Within ωB97X-D3(BJ), gaseous IrCp(CO)⁺ (doublet, cation of: carbonyl(cyclopentadienyl)iridium) is found to have a shortest center-to-ligand Ir-C distance of 1.926 angstrom, a maximum Ir–C distance (central atom to ligand) of 2.243 angstrom and a C–Ir–Cp bond angle of 133 °. gaseous Ir(EtCp)(CO)⁻ (doublet, anion of: carbonyl(ethylcyclopentadienyl)iridium) was studied in ωB97X-D3(BJ), where its shortest center-to-ligand Ir-C distance equals 1.801 angstrom, its maximum Ir–C distance (central atom to ligand) equals 2.330 angstrom and its C-Ir-EtCp angle equals 153 degrees. gaseous IrCp(C2Me2)(CO) (C2Me2: 2-butyne) was studied in PBE0-D3(BJ), where its shortest Ir–C bond distance between the central atom and a ligand equals 1.809 angstrom, its maximum Ir-C distance between the central atom and its ligands equals 2.305 angstrom, its intrinsic atomic orbital (IAO) charge of the central Ir atom equals 0.75 e and its net atomic charge of the central iridium atom by Bader partitioning equals 0.57 e. Within ωB97X-D3(BJ), gaseous IrMe(CO)3⁻ (doublet, anion of: tricarbonyl(methyl)iridium) is found to have a shortest center-to-ligand Ir-C distance of 1.877 angstrom, a maximum Ir–C distance (central atom to ligand) of 2.166 angstrom, a smallest carbon–iridium–carbon angle of 85 ° and a maximum C-Ir-C angle of 180 °. gaseous Ir(allyl)2⁻ (singlet, anion of: bis(allyl)iridium) was studied in ωB97X-D3(BJ), where its shortest center-to-ligand Ir-C distance equals 2.065 angstrom, its maximum Ir–C distance (central atom to ligand) equals 2.152 angstrom and its allyl-Ir-allyl angle equals 179 degrees. gaseous IrCp(CO)(N2)⁺ (doublet, cation of: carbonyl(cyclopentadienyl)(dinitrogen)iridium) was studied in ωB97X-D3(BJ), where its shortest center-to-ligand Ir-C distance equals 1.927 angstrom, its maximum Ir–C distance (central atom to ligand) equals 2.237 angstrom, its center-to-ligand Ir-N separation equals 2.039 angstrom, its C–Ir–Cp bond angle equals 131 °, its θ(C–Ir–N) equals 95 ° and its Cp(centroid)–Ir–N equals 133 °. Within ωB97X-D3(BJ), gaseous Ir(chd)⁻ (triplet, anion of: (1,3-cyclohexadiene)iridium) is found to have a shortest center-to-ligand Ir-C distance of 2.126 angstrom and a maximum Ir–C distance (central atom to ligand) of 2.134 angstrom. Within ωB97X-D3(BJ), gaseous IrCp(C2H4)2 (name: (cyclopentadienyl)bis(ethylene)iridium) is found to have a shortest center-to-ligand Ir-C distance of 2.096 angstrom, a maximum Ir–C distance (central atom to ligand) of 2.271 angstrom, a C2H4-Ir-C2H4 angle of 94 degrees and a C2H4-Ir-Cp angle of 133 degrees.